Calculated properties

Task: estimate the DFT-r2SCAN result for gold-197 Mössbauer spectra of PtAuAl4 (P4/mmm, no. 123).
Answer: quadrupole splitting ΔE_Q of Au -0.46 mm/s, Au-site V_zz -4.38 ×10²¹ V/m² and EFG asymmetry (Au) 0.00

Task: estimate the DFT-r2SCAN result for iridium-193 Mössbauer spectra of skutterudite iridium triantimonide.
Answer: quadrupole splitting ΔE_Q of Ir -0.56 mm/s, Ir-site V_zz -3.64 ×10²¹ V/m² and EFG asymmetry (Ir) 0.00

Task: estimate the DFT-r2SCAN result for iridium-193 Mössbauer spectra of LaIrGa2 (P2_1/m, no. 11).
Answer: quadrupole splitting ΔE_Q of Ir 3.57 mm/s, Ir-site V_zz 21.9 ×10²¹ V/m² and EFG asymmetry (Ir) 0.60

Task: estimate the DFT-r2SCAN result for the 193Ir Mössbauer spectrum of IrPd3Sn4 (Pm).
Answer: quadrupole splitting ΔE_Q of Ir -1.18 mm/s, Ir-site V_zz -6.79 ×10²¹ V/m² and EFG asymmetry (Ir) 0.90